amorphous InZnO_x (In/Zn = 1/5), O atom (bonded to 1 In and 3 Zn; 3.19 Å from the defect) at an O vacancy holding one H (charge +1; as H on metal; the missing O was bonded to 4 Zn; nearest metals Zn at 1.9 Å, Zn at 2.0 Å, Zn at 2.0 Å, Zn at 2.8 Å and Zn at 3.1 Å); r2SCAN (remark: not checked against measurements; a learned potential made the glass; without the cell's charged background, about 0.2 eV higher per unit of positive charge; with the core hole its sign may differ); O 1s XPS binding energy shift (initial-state approximation) referenced to the mean of all O sites in the defect-free film -0.26 eV; O 1s binding energy shift without final-state effects, relative to the same atom in the absence of the defect -0.20 eV